Simulation summary

CuC₃N₂H₄Cl₃ (No. 2)
functional: r²SCAN+rVV10
NN N–H separation: 1.03 Å
NN C–H separation: 1.08 Å
C–C nearest-neighbor distance: 1.40 Å
NN H–Cl separation: 2.08 Å
NN Cu–Cl separation: 2.25 Å

Ca₂MnPtO₆ (No. 12)
functional: r²SCAN+U
me*: 1.30 m_0

LaScO₂Te (No. 63)
functional: r2SCAN meta-GGA
remark: elastically unstable
elastic stiffness constant C11: 153 GPa
elastic stiffness constant C12: 37.7 GPa
elastic stiffness constant C13: 62.1 GPa
elastic stiffness constant C22: 110 GPa
elastic stiffness constant C23: 40.7 GPa
elastic stiffness constant C33: 160 GPa

C7H7N3O2S (P-1)
functional: r²SCAN+rVV10
theoretical band gap: 1.87 eV